Calculated properties

A neutral Pd vacancy in Pd2Au5Zn in Pbam (32-atom cell, from the pure elements) was studied in DFT (PBEsol), where its defect formation enthalpy ΔH$_f$ equals 1.25 eV.
Cl$_{\mathrm{C}}$ (site 1 of 2) in Ti$_6$C$_3$N$_2$ in C2/m, #12 (1 in 9) was studied in r2SCAN meta-GGA, where its unit-cell edge length a equals 5.290 Å, its lattice constant b equals 9.255 Å, its unit-cell edge length c equals 5.264 Å, its average distance from the dopant site to its 6 nearest neighbors equals 2.369 Å and its change in average atomic volume equals 2.523 %.
Within DFT (PBEsol), C$_{\mathrm{N}}$ (next to 2 Fe) in FeCa$_2$N$_2$ in C2/m, #12 (1 in 12) (remark: not the ground state) is found to have a substitution energy E$_{sub}$ of 1.76 eV.
Within MS-PBEl, the (001) facet of Nb$_2$Zr$_2$C$_3$ in C2/m, #12 (16.0 Å film) (remark: doubtful: it includes the strain energy of another functional's geometry) is found to have a surface energy of 2.22 J/m².
Within r2SCAN meta-GGA, a (110) surface slab of InCuAgHf (about 14 Å thick, with Li for the outermost Ag) (remark: doubtful) is found to have a near-Fermi-level density of states (DOS, window half-width ≈ 0.2 eV) of 0.428 states/eV per atom.
AlSr$_6$Sb$_2$ in P$\bar{6}$2m, #189 was studied in optPBE-vdW (remark: doubtful: it includes the strain energy of another functional's geometry), where its formation energy from the elements equals -0.65 eV per atom.
The (11$\bar{2}$0) facet of Pt$_2$Te in P6$_3$/mmc, #194 (7.8 Å film) was studied in HSE06 hybrid DFT (remark: doubtful: it includes the strain energy of another functional's geometry), where its surface energy equals 1.11 J/m².
Within r2SCAN meta-GGA, the (111) facet of Sc$_6$Mg$_2$O in Fm$\bar{3}$m, #225 (20.8 Å film) is found to have a work function of 3.89 eV.
Within r2SCAN meta-GGA, CoNi4Cu2 in C2/m is found to have a formation energy from the elements of 0.04 eV per atom.
Within r²SCAN+D3(BJ), RhFeSe$_2$ in P$\bar{4}$m2, #115 is found to have a formation energy from the elements of -0.15 eV per atom.
The (101) facet of W$_2$La$_3$N$_6$ in I4/mmm, #139 (3.9 Å film) was studied in r²SCAN+SOC, where its work function equals 2.21 eV.
Within r2SCAN meta-GGA, a neutral Ir vacancy (5-fold site) in La2Ir3ZnGe4 in C222 (30-atom cell) is found to have an average outward relaxation of the first-neighbor shell around the defect of -0.030 Å and a displacement d$_{max}$ of the most displaced host atom of 0.325 Å.
Neutral V$_{\mathrm{N}}$ (site 3 of 5) in Ga$_8$N$_7$P in Cm, #8 (32-atom cell, from the pure elements) was studied in r2SCAN meta-GGA, where its defect formation enthalpy ΔH$_f$ equals 3.41 eV.
Within rVV10, a 2D sheet of ZrSeTe in P2$_1$/m, #11 (1 layer) is found to have a near-Fermi-level density of states (DOS, window half-width ≈ 0.2 eV) of 0.202 states/eV per atom.
The (11$\bar{2}$0) facet of Zn$_2$Zr$_3$La$_2$ in R3m, #160 (10.2 Å film) was studied in vdW-DF-cx, where its calculated E$_g$ equals 0.00 eV.
Within HSE06 hybrid DFT, NiV in P4/nmm, #129 (remark: doubtful: it includes the strain energy of another functional's geometry) is found to have a formation energy from the elements of -0.12 eV per atom.
Within DFT (PBEsol), BaPt$_2$GeBi in P2$_1$/m, #11 is found to have a lowest zone-center optical phonon frequency (negative if imaginary) of 35.20 1/cm.
Within DFT (PBEsol), a neutral N vacancy (site 1 of 7) in Ga6AlN7 in Cm (28-atom cell, from the pure elements) is found to have a defect formation enthalpy ΔH$_f$ of 3.69 eV.
Neutral Se$_{\mathrm{W}}$ (site 1 of 3) in MoW$_3$SeTe$_7$ in P3m1, #156 (36-atom cell) was studied in rVV10, where its calculated occupied-unoccupied gap equals 0.000 eV.
Within HSE06 hybrid DFT, the (100) surface of SnHg3S4 in I-42m (15.0 Å film) is found to have a calculated smallest valence-to-conduction band gap at the same k-point of 1.043 eV.
Neutral V$_{\mathrm{Ta}}$ (site 2 of 3) in Mo$_8$WTa$_3$ in P1, #1 (24-atom cell) was studied in r2SCAN meta-GGA, where its near-Fermi-level density of states (DOS, window half-width ≈ 0.4 eV) equals 0.633 states/eV per atom.
Within PET-MAD-S 1.6+D3(BJ) (machine-learned potential), Tl$_4$HgS$_2$ in P$\bar{1}$, #2 is found to have a mean atomic volume of 32.2 A^3/atom.
Within HSE06 hybrid DFT, neutral V$_{\mathrm{Ge}}$ (site 7 of 10) in Ge$_5$Si$_2$ in Cm, #8 (42-atom cell) (remark: doubtful: the moment doesn't fit the electron count, so bands are partly filled on this k-mesh) is found to have a calculated largest gap near E$_F$ of 0.207 eV, a calculated occupied-unoccupied gap of 0.000 eV, a net spin magnetic moment per cell of 1 Bohr magnetons and a largest atomic spin magnetic moment of 0.174 Bohr magnetons.
Within HISS, a neutral Sr vacancy (4-fold site) in Sr5BiAs2 in I4/mcm (32-atom cell) is found to have a near-Fermi-level density of states (DOS, window half-width ≈ 0.4 eV) of 0.230 states/eV per atom.
Within HSE06 hybrid DFT, neutral V$_{\mathrm{Sn}}$ (10-fold site) in Sn$_3$Ni$_2$ in P6$_3$/mmc, #194 (30-atom cell) is found to have a near-Fermi-level density of states (DOS, window half-width ≈ 0.4 eV) of 0.331 states/eV per atom.
Within DFT (PBEsol), NiCoFe in P4/mmm, #123 is found to have an isotropic aggregate V$_S$ of 3.313 km s⁻¹ and an elastic-constant Debye temperature T$_D$ of 501.0 K.
Within HSE06 hybrid DFT, Nb$_4$Ta$_8$Si$_4$C$_{15}$P in P3m1, #156 is found to have a near-Fermi-level density of states (DOS, window half-width ≈ 0.4 eV) of 0.288 states/eV per atom.
Within DFT (PBEsol), neutral Sb$_{\mathrm{i}}$ in Ga$_6$PSb$_5$ in Pmm2, #25 (24-atom cell, from the pure elements) (remark: doubtful) is found to have a defect formation enthalpy ΔH$_f$ of 2.72 eV.
Within HISS, the (110) facet of Ga$_6$ZnCa$_2$ in C2/m, #12 (5.0 Å film) (remark: doubtful) is found to have a near-Fermi-level density of states (DOS, window half-width ≈ 0.2 eV) of 0.294 states/eV per atom.
Neutral V$_{\mathrm{Al}}$ (next to 1 As and 3 P) in Al$_3$InP$_3$As in C2, #5 (48-atom cell, from the pure elements) was studied in vdW-DF-cx (remark: doubtful: it includes the strain energy of another functional's geometry), where its defect formation enthalpy ΔH$_f$ equals 3.08 eV.
TiTa$_3$C$_4$ in R$\bar{3}$m, #166 was studied in HSE06 hybrid DFT, where its near-Fermi-level density of states (DOS, window half-width ≈ 0.2 eV) equals 0.248 states/eV per atom.
Within PET-OMAD-S (machine-learned potential), Ti2HfMoC4 in C2/m is found to have a K$_0$ of 249 GPa.